Computed values

Task: estimate the TPSS result for orthorhombic SnSiO4 (Imm2, no. 44).
Answer: calculated lowest direct band-gap energy E_dir 2.971 eV

Task: estimate the LDA+SOC result for Al4P2AsSb (Pmm2).
Answer: calculated lowest direct band-gap energy E_dir 0.550 eV